Computed values

Mn1 Pt6 Rh1 [I4/mmm, No. 139]
functional: PBEsol+DMFT
highest long-lived on-site d-electron moment in the paramagnetic (PM) phase: 4.154 μ_B
largest instantaneous d-shell moment m_inst: 4.239 μ_B